Computed values

When interstitial oxygen close to the interface of o-Hf0.5Zr0.5O2(100) with amorphous SiO2 (3.0 Å into the orthorhombic Hf0.5Zr0.5O2 from interface 2, bonded to 1 Hf + 2 Zr at charge +1, bonded to 1 Hf + 2 Zr at charge -2) is calculated with HSE06 (remark: one site in one model; includes a wider rearrangement of the stack; the defect moves or rebonds away from this site; its depth differs with its charge; this method missed its lab check), the transition level above valence band of orthorhombic Hf0.5Zr0.5O2 (+1/0) is 1.43 eV, the transition level below conduction band of orthorhombic Hf0.5Zr0.5O2 (+1/0) is 4.13 eV, the transition level above valence band of amorphous SiO2 (+1/0) is 1.82 eV and the transition level below conduction band of amorphous SiO2 (+1/0) is 5.65 eV.